Computed values

At the vdW-DF-cx level, Sr2SH2 in P-3m1 shows a lowest optical phonon frequency at Γ (imaginary shown as negative) of 100.9 cm^-1.
According to PET-OMat-S (machine-learned potential), Ti3Co2PtSi3 in Cm has a lowest optical phonon frequency at Γ (imaginary shown as negative) of 98.67 cm^-1.
According to PET-OMat-S (machine-learned potential), Ni2ZrAs2 in I4/mmm, no. 139 has a lowest optical phonon frequency at Γ (imaginary shown as negative) of 94.08 cm^-1.
According to PBEsol, UPt in Cmcm (+3.6% biaxial strain in the (001) plane) (remark: doubtful: a label or description may not fit the structure that was computed) has a lowest optical phonon frequency at Γ (imaginary shown as negative) of 57.24 cm^-1.
According to EAM (force field), Ti2Al5 in R-3m has a lowest optical phonon frequency at Γ (imaginary shown as negative) of 41.89 cm^-1.
At the PET-OMAD-S (machine-learned potential) level, Mo2TiSi2C5 in P3m1, no. 156 shows a lowest optical phonon frequency at Γ (imaginary shown as negative) of 49.71 cm^-1.
According to SevenNet-l3i5 (machine-learned potential), SnCuSb in P3m1, no. 156 (remark: doubtful: it relaxed to a cell whose proportions differ from the given one's by over 8%) has a lowest optical phonon frequency at Γ (imaginary shown as negative) of 75.56 cm^-1.
According to PET-OMAD-S (machine-learned potential), Ga4AlN3As2 in Cm has a lowest optical phonon frequency at Γ (imaginary shown as negative) of 74.88 cm^-1.
According to PET-MAD-S 1.6 (machine-learned potential), a two-dimensional structure of MgCl2 (biaxial in-plane strain ε = +1%) has a lowest optical phonon frequency at Γ (imaginary shown as negative) of 152.9 cm^-1.
According to PBEsol, Zn2CdMgO4 in Pm, no. 6 (under biaxial strain of +2% in the (010) plane, other dimensions fixed) has a lowest optical phonon frequency at Γ (imaginary shown as negative) of 70.71 cm^-1.
According to BEEF-vdW, MoRu2Ni in P4/mmm has a lowest optical phonon frequency at Γ (imaginary shown as negative) of 108.8 cm^-1.
At the PBEsol level, InNbF3 in Pm-3m, no. 221 shows a lowest optical phonon frequency at Γ (imaginary shown as negative) of -33.88 cm^-1.
According to PBEsol, Hg3Cd3SSe5 in P3m1, no. 156 has a lowest optical phonon frequency at Γ (imaginary shown as negative) of 15.48 cm^-1.
According to PBEsol, TiIr2Ga in I4/mmm has a lowest optical phonon frequency at Γ (imaginary shown as negative) of 117.3 cm^-1.
According to rVV10, TaBiS4 in P2/m, no. 10 has a lowest optical phonon frequency at Γ (imaginary shown as negative) of -109.4 cm^-1.
According to MACE-MPA-0 (machine-learned potential), ZrNi5Ag2 in I4/mmm has a lowest optical phonon frequency at Γ (imaginary shown as negative) of 91.80 cm^-1.
At the rVV10 level, C15Bi2O15W3 in P-1, no. 2 (external pressure of 1.5 GPa) shows a lowest optical phonon frequency at Γ (imaginary shown as negative) of 17.79 cm^-1.
At the MACE-MPA-0 (machine-learned potential) level, Cu2ZnPbTe4 in Aem2 shows a lowest optical phonon frequency at Γ (imaginary shown as negative) of 25.28 cm^-1.
At the r²SCAN level, Zr6CuP2 in P-62m shows a lowest optical phonon frequency at Γ (imaginary shown as negative) of 118.8 cm^-1.
According to PBEsol, Al3Fe2Ce in P6/mmm, no. 191 (remark: not the ground state) has a lowest optical phonon frequency at Γ (imaginary shown as negative) of 90.66 cm^-1.
At the MACE-MPA-0 (machine-learned potential) level, Al7MgSr2 in P-4m2, no. 115 shows a lowest optical phonon frequency at Γ (imaginary shown as negative) of 66.91 cm^-1.
At the PBEsol level, RuCu3Ti2 in Cmmm, no. 65 shows a lowest optical phonon frequency at Γ (imaginary shown as negative) of 141.9 cm^-1.
At the SevenNet-0 (machine-learned potential) level, HgAg2GeSe4 in Pmn21, no. 31 shows a lowest optical phonon frequency at Γ (imaginary shown as negative) of 18.05 cm^-1.
According to SevenNet-l3i5 (machine-learned potential), Sn3PdP4 in I-42m, no. 121 has a lowest optical phonon frequency at Γ (imaginary shown as negative) of 33.92 cm^-1.